compound & theory & remark & 0 K bond dissociation energy [eV] \\
\hline
gas-phase dissociation BH2Me → BH2 + CH3 & B2GP-PLYP-D3(BJ)//ωB97X-D3(BJ) & not checked against measurements & 4.39 \\
vapor-phase Nb(NH$_2$) splitting into one niobium atom and NH$_2$ & r2SCAN-D4//ωB97X-D3(BJ) & not checked against measurements & 3.76 \\
cleavage of the Ru(PF$_3$)–CO bond in gas-phase Ru(CO)(PF$_3$) & B2GP-PLYP-D3(BJ)//ωB97X-D3(BJ) & not checked against measurements; a ground state's spin is unsure & 2.17 \\
the gas-phase dissociation Mo(CO)2(PH3) → Mo(CO)(PH3) + CO & ωB97M-V//ωB97X-D3(BJ) & not checked against measurements; a ground state's spin is unsure & 2.34 \\